Q: What does r2SCAN+D3(BJ) give for ordered LaYP₀.₅Sb₀.₅Bi [P2/m]?
A: The energy of formation is -1.4 eV/atom.